First-principles data

## ordered KMg0.5Zn0.5F3 (Fm-3m, No. 225)
HSE06 results
remark: doubtful: it includes the strain energy of another functional's geometry
mixing energy relative to KZnF3 and KMgF3 in the Pm-3m structure: 0.387 meV atom⁻¹